DFT results

Calculations on the point defect Rh<sub>Co</sub> in Co2 La1 [Fd-3m] (25% Rh doping) with DFT-PBEsol yield a maximum site-projected spin moment of 0.760 Bohr magnetons.
With DFT-PBEsol, we obtain for the (001) Ga1 Mo1 O3 surface [C2/c] (d<sub>slab</sub> = 7.8 Å) (remark: not the ground state) a maximum site-projected spin moment of 1.634 Bohr magnetons.
With DFT-HSE06, we obtain for the (001) Ag1 Ba1 Cr1 Te3 surface [P2<sub>1</sub>/m] (d<sub>slab</sub> = 9.5 Å) a maximum site-projected spin moment of 3.581 Bohr magnetons.
With r2SCAN+rVV10, we obtain for a 2D form of neptunyl(VI) fluoride (NpO<sub>2</sub>F<sub>2</sub>) [R-3m] (1 ML) a maximum site-projected spin moment of 1.107 Bohr magnetons.
With DFT-HSE06, we obtain for Ba5V5O14 [P-3m1] a maximum site-projected spin moment of 2.200 Bohr magnetons.
With rVV10, we obtain for the neutral point defect Cu<sub>i</sub> in Cl2 I2 Zr1 [P2/c] (30 atoms/cell) a maximum site-projected spin moment of 0.198 Bohr magnetons.
Calculations on the neutral point defect V<sub>At</sub> in At1 Br1 Ge1 [P3m1] (27 atoms/cell) with HLE17 yield a maximum site-projected spin moment of 0.118 Bohr magnetons.
With mBEEF, we obtain for Gd2Ti2O7 [Fd-3m] a maximum site-projected spin moment of 6.817 Bohr magnetons. Measurements on it find an ordered moment of 1.9 μB (pyrochlore, for Gd, 0.25 K, less ordered Gd sublattice (1/4 of sites), 4-k model, neutron diffraction).